{"compound": "Pb3SSeTe(110) surface", "space_group": "P2_1/m, No. 11", "system": "7.7 Å thick film", "method": "HSE06 hybrid DFT", "mean nearest-neighbor separation [angstrom]": 2.787, "vertical distance between the film's topmost and bottommost nuclei [angstrom]": 6.627, "minimum nearest-neighbour distance [angstrom]": 2.587}
{"compound": "cubic calcium hexafluorozirconate(001) surface", "space_group": "Fm-3m, No. 225", "system": "12.8 Å thick film", "method": "HSE06 hybrid DFT", "mean nearest-neighbor separation [angstrom]": 2.030, "vertical distance between the film's topmost and bottommost nuclei [angstrom]": 12.53, "minimum nearest-neighbour distance [angstrom]": 1.914}
{"compound": "Ga2CoRu(110) surface", "space_group": "Fm-3m, No. 225", "system": "8.3 Å thick film", "method": "r2SCAN meta-GGA", "mean nearest-neighbor separation [angstrom]": 2.492, "vertical distance between the film's topmost and bottommost nuclei [angstrom]": 6.421, "minimum nearest-neighbour distance [angstrom]": 2.446}
{"compound": "ScSb5Se3Te6", "space_group": "Cm, No. 8", "system": "2D sheet, 1L", "method": "HSE06+D3", "mean nearest-neighbor separation [angstrom]": 2.863, "thickness between the outermost atoms [angstrom]": 7.123, "lattice constant a [angstrom]": 4.125, "b lattice parameter [angstrom]": 21.61}
{"compound": "TiNi5", "system": "(010) film, about 10 Å thick, with Cu for the outermost Ni", "method": "GGA-PBEsol", "mean nearest-neighbor separation [angstrom]": 2.469, "thickness between the outermost atoms [angstrom]": 8.993, "nearest-neighbour separation between a substitutional atom and the host film [angstrom]": 2.574}
{"compound": "SnAgY", "system": "(10-10) thin film, t ≈ 8 Å, outermost Ag atoms replaced with Au", "method": "GGA-PBEsol", "mean nearest-neighbor separation [angstrom]": 2.852, "thickness between the outermost atoms [angstrom]": 6.835, "nearest-neighbour separation between a substitutional atom and the host film [angstrom]": 2.753}
{"compound": "SrSnO3", "space_group": "R-3c", "system": "(11-20) surface, 5.8 Å film", "method": "HSE06 hybrid DFT", "mean nearest-neighbor separation [angstrom]": 2.083, "vertical distance between the film's topmost and bottommost nuclei [angstrom]": 4.917, "minimum nearest-neighbour distance [angstrom]": 1.938}
{"compound": "SnAu8(001) surface", "space_group": "I4/mmm, No. 139", "system": "8.2 Å thick film", "method": "r2SCAN meta-GGA", "mean nearest-neighbor separation [angstrom]": 2.881, "vertical distance between the film's topmost and bottommost nuclei [angstrom]": 6.734, "minimum nearest-neighbour distance [angstrom]": 2.842}